At the GGA-PBE level, PtSn4 in Ccce shows a density of states within about 0.2 eV of the Fermi level of 0.343 states/eV per atom.

At the GGA-PBE level, the (100) surface of Ca2CuO2Cl2 in I4/mmm (9.6 Å film) shows a density of states within about 0.2 eV of the Fermi level of 0.219 states/eV per atom.

At the GGA-PBE level, Co1 Hf1 Ni1 Si2 in I-4m2, No. 119 shows a density of states within about 0.2 eV of the Fermi level of 0.590 states/eV per atom, a spin polarisation near the Fermi level of 1.94 % and a largest spin moment on one atom of 0.510 μB.

According to GGA-PBE, Ge2 Ni1 Pd1 in P21/m, No. 11 has a density of states within about 0.2 eV of the Fermi level of 0.379 states/eV per atom.

According to r²SCAN, the (100) surface of Hf5ZrN6 in C2/m (9.7 Å film) has a density of states within about 0.2 eV of the Fermi level of 0.372 states/eV per atom.

At the GGA-PBE level, B31 MnP (001) (d_slab = 8.8 Å) shows a density of states within about 0.2 eV of the Fermi level of 0.640 states/eV per atom, a spin polarisation near the Fermi level of -38.17 % and a largest spin moment on one atom of 2.337 μB.

At the GGA-PBEsol level, ordered Hf0.5Zr0.5N (110) in P4/mmm, No. 123 (d_slab = 4.6 Å) shows a density of states within about 0.2 eV of the Fermi level of 0.620 states/eV per atom.

According to GGA-PBE, Ge1 Ni1 Pd1 Si1 (010) in Pmn21, No. 31 (d_slab = 10.9 Å) has a density of states within about 0.2 eV of the Fermi level of 0.414 states/eV per atom.

At the r²SCAN+rVV10 level, Co1 Fe2 Ni1 in Cm, No. 8 shows a density of states within about 0.2 eV of the Fermi level of 0.682 states/eV per atom, a mean Fermi velocity of 3.556 10⁵ m/s, a spin polarisation near the Fermi level of -60.57 % and a largest spin moment on one atom of 2.934 μB.

According to LDA, a 2D form of S1 Se1 V1 in P3m1, No. 156 (3 monolayers) has a density of states within about 0.2 eV of the Fermi level of 0.749 states/eV per atom.

At the LDA level, Ni2 Sc2 Sn1 (100) in P4/mbm, No. 127 (d_slab = 3.5 Å) shows a density of states within about 0.2 eV of the Fermi level of 0.710 states/eV per atom.

According to optB88-vdW, Pd1 Si1 (001) in P213, No. 198 (d_slab = 9.8 Å) has a density of states within about 0.2 eV of the Fermi level of 0.379 states/eV per atom.

According to PBE+D3(BJ), Heusler LuCu2In has a density of states within about 0.2 eV of the Fermi level of 0.321 states/eV per atom and a mean Fermi velocity of 7.319 10⁵ m/s.

According to GGA-PBE, the (11-20) surface of HfTaN2 in P-6m2 (9.1 Å film) has a density of states within about 0.2 eV of the Fermi level of 0.479 states/eV per atom.

At the LDA level, the (100) surface of CoCuAl2 in Pmn21 (6.2 Å film) shows a density of states within about 0.2 eV of the Fermi level of 0.698 states/eV per atom.

According to GGA-PBE, ordered Ta0.5Nb0.5 (010) in Cmme, No. 67 (d_slab = 4.7 Å) has a density of states within about 0.2 eV of the Fermi level of 1.424 states/eV per atom.